InAl4As4Sb (space group R3m) by r²SCAN => density 4.246 g/cm³, mean distance to the nearest neighbour 2.485 Å, lattice constant a 4.144 Å, lattice constant c 50.80 Å, mean distance from the As site to its 4 nearest neighbours 2.513 Å
trigonal HfSn2C3 (space group P3m1) by HSE06 => density 7.847 g/cm³, mean distance to the nearest neighbour 2.177 Å, lattice constant a 3.565 Å, lattice constant c 8.690 Å, mean distance from the Sn site to its 4 nearest neighbours 2.184 Å